Q: What does r²SCAN+rVV10 give for CaMg4Te5 (space group C2/m)?
A: The relative mass loss Δm/m_0 for the first Te removal step is 65.8 %.